First-principles data

DFT (r2SCAN) run on Co4Fe2MnTaAs4 [No. 6] finished: volume per atom = 13.1 A^3/atom
PET-OMat-S (machine-learned potential) run on AgInHfS3 [Cmcm] finished: volume per atom = 23.9 A^3/atom
DFT (PBEsol) run on Pd3PtSn8 [Pm-3m] finished: volume per atom = 22.4 A^3/atom
DFT (PBEsol) run on Fe9Y2La [No. 166] finished: volume per atom = 14.6 A^3/atom
DFT (r2SCAN) run on Al3AgCo2 [No. 123] finished: volume per atom = 12.9 A^3/atom
PET-OMat-S (machine-learned potential) run on HfY4CN4 [No. 87] finished: volume per atom = 14.3 A^3/atom
MACE-MPA-0 (machine-learned potential) run on NbMn4P2 [P42/mnm] finished: volume per atom = 11.8 A^3/atom
PET-OMat-S (machine-learned potential) run on Ni2TiHf2 [No. 71] finished: volume per atom = 16.6 A^3/atom
DFT (r2SCAN) run on Rb2NbCl6 [Fm-3m] finished: volume per atom = 28.4 A^3/atom
hybrid DFT (HSE06) run on TiAgCu3Te4 [No. 23] finished: volume per atom = 25.4 A^3/atom
DFT (r2SCAN) run on Sn4Al2Sr3 [No. 12] finished: volume per atom = 29.7 A^3/atom
MACE-MPA-0 (machine-learned potential) run on ordered Zn0.2Cd0.8S0.6Se0.4 [No. 71] finished: volume per atom = 21.2 A^3/atom
hybrid DFT (HSE06) run on ordered In0.8Al0.1Ga0.1P0.6Sb0.4 [No. 5] finished: volume per atom = 28.0 A^3/atom
DFT (PBEsol) run on TiGe2O6 [No. 21] finished: volume per atom = 17.7 A^3/atom
EAM (force field) run on ZrAu [P4/mmm] finished: volume per atom = 21.2 A^3/atom
DFT (PBEsol) run on LaPo [No. 225] finished: volume per atom = 35.0 A^3/atom
DFT-LDA run on BiAg2Ca2Sb [No. 26] finished: volume per atom = 23.9 A^3/atom
DFT (r2SCAN) run on UWN4 [P4/mmm] finished: volume per atom = 10.9 A^3/atom
rev-vdW-DF2 run on TaZr2Se6 [No. 148] finished: volume per atom = 23.8 A^3/atom
MACE-MPA-0 (machine-learned potential) run on AlCoAg2S4 [No. 5] finished: volume per atom = 21.1 A^3/atom
DFT (r2SCAN) run on ordered SnGe1.5Si0.5C [No. 6] finished: volume per atom = 19.7 A^3/atom
DFT (r2SCAN) run on Bi3Sn2Cd2Sb [No. 5] finished: volume per atom = 37.3 A^3/atom
DFT (PBEsol) run on AlLiS2 [No. 122] finished: volume per atom = 19.7 A^3/atom
hybrid DFT (HSE06) run on LaScZnIn [P42/mmc] finished: volume per atom = 25.5 A^3/atom